DFT results

one bromine atom introduced into the amorphous TaN structure, in one cell, at the most stable site, with nearby atoms Ta 2.67, Ta 2.70, N 2.74, Ta 2.88, Ta 2.88, N 2.94, Ta 3.02 Å away, without zero-point energy by PBEsol on rescaled r2SCAN geometries (remark: not checked against measurements; a cell of the glass isn't fully settled; a most stable site has a host atom moved to another place, and a lower one may have been missed; a learned potential made the glass) => solution energy per atom at the most stable site relative to Br2 gas 0.80 eV
one chlorine atom introduced into the amorphous W4N structure, in one cell, at the most stable site, with nearby atoms W 2.38, W 2.38, W 2.55, W 2.57, N 2.64, N 2.68, N 2.69, N 2.70 Å away, without zero-point energy by DFT-r2SCAN (remark: not checked against measurements; a learned potential made the glass) => solution energy per atom at the most stable site relative to Cl2 gas 0.33 eV
one fluorine atom introduced into the amorphous Ru80P20 structure, one cell, lowest-energy site, 5 × Ru at 2.13, 2.17, 2.20, 2.48, 2.71 Å, zero-point energy not included by PBEsol on rescaled r2SCAN geometries (remark: not checked against measurements; a learned potential made the glass) => solution energy per atom at the most stable site relative to F2 gas -0.27 eV
one sulfur atom introduced into the amorphous Ta2N structure, one cell, lowest-energy site, 5 × Ta at 2.51, 2.52, 2.52, 2.56, 2.61 Å, zero-point energy not included by PBEsol on rescaled r2SCAN geometries (remark: not checked against measurements; a most stable site has a host atom moved to another place, and a lower one may have been missed; a learned potential made the glass) => solution energy per atom at the most stable site relative to triplet S2 gas -3.49 eV
one nitrogen atom introduced into the amorphous Ru70Ta30 structure, in one cell, at the most stable site, with nearby atoms Ta 2.00, Ta 2.03, Ta 2.05, Ru 2.21, Ru 2.29 Å away, without zero-point energy by PBEsol on rescaled r2SCAN geometries (remark: not checked against measurements; the glass itself settled at a site, which makes this unsure; a most stable site has a host atom moved to another place, and a lower one may have been missed; a learned potential made the glass) => solution energy per atom at the most stable site relative to N2 gas -0.82 eV
one carbon atom introduced into the amorphous Ta50Si20N30 structure, one cell, lowest-energy site, Ta neighbor distances 2.11, 2.11, 2.19, 2.25, 2.43, 2.44 Å, no zero-point correction by RPBE on rescaled r2SCAN geometries (remark: not checked against measurements; a learned potential made the glass) => per-atom solution energy at the ground-state site, relative to diamond -0.60 eV